First-principles data

Calculations on the ligand transfer F* + Al(CH3)3 → CH3* + AlF(CH3)2, which hands CH3 to a top Y atom (originally bonded to 3 O and 3 F) on bixbyite-structure Y2O3(111) fluorinated to 3.1 F per nm² (1.94 nm² cell) with r2SCAN+rVV10 yield a ΔZPE of reaction (separated reactants → separated products) of -0.03 eV.

Calculations on the reaction F* + H* → HF(g) (recombinative desorption) at two neighbouring top atoms (Ge-F and Ge-H) on Si(111) surface with its remaining dangling bonds terminated by H (1.15 nm² cell) with r2SCAN+rVV10 (remark: a state with two lone dangling bonds may have a lower, spin-polarized form) yield a change in zero-point energy on reaction to the separated products of -0.01 eV.

Calculations on the etch step (*Ge)2(*GeH)Ge• + PF5(g) → (*Ge)2(*GeH)GeF + PF4(g) (the dangling bond taking F from PF5) on hydrogen-passivated Ge(100)-2×1 surface with one hydrogen atom on each dimer atom (1.28 nm² cell) with r2SCAN+rVV10 (remark: other bonds change too) yield a ΔZPE of reaction (isolated reactants to isolated products) of -0.08 eV.

With r2SCAN+rVV10, we obtain for the reaction Cl* + AlMe2* → AlMe2Cl (ligand's removal by a reducing agent's fragment; following AlMe2Cl → AlMe2* + Cl*; the grafted Al is bonded to three Cu of the surface) on Cu(111) clean surface (0.88 nm² cell) a change in zero-point energy on reaction to the separated products of 0.01 eV.

Calculations on the reaction N2H4(g) → NH2* + NH2* (dissociative adsorption; NH2 goes to the Al atom and NH2 to the N atom) at two bonded surface atoms (bare Al and bare N) on clean AlN(10-10) surface (1.23 nm² cell) with r2SCAN+rVV10 (remark: one fragment hasn't reached its own site; other bonds change too) yield a zero-point energy correction to the reaction energy from the separated reactants to the product of 0.05 eV.

Calculations on the etch step Cl2(g) → Cl (on 2 Au) + Cl (on 3 Au) (Cl2 breaking its Cl-Cl bond) on bare Au(111) (1.16 nm² cell) with r2SCAN+rVV10 yield a zero-point energy correction to the reaction energy, from separated reactants to product of 0.01 eV.

Calculations on the etch step (*Si)2(*SiH)CH + H2O2(g) → (*Si)(*SiH)CH(OH) + *Si(OH) (H2O2 breaking the C-Si back bond; C in place of the reacting Si atom) on hydrogen-passivated Si(100)-2×1 surface with one hydrogen atom on each dimer atom (1.18 nm² cell) with r2SCAN+rVV10 yield a ZPE correction to the reaction energy (separated reactants → product) of 0.11 eV.